According to r2SCAN+rVV10, RhAg2SiSe5 (space group P-1, no. 2) (remark: the magnetic order is undecided) has a net magnetization of 0.01 Bohr magnetons per atom.
At the r2SCAN level, FeMn (space group Pmmn, no. 59) shows a net magnetization of 0.00 Bohr magnetons per atom.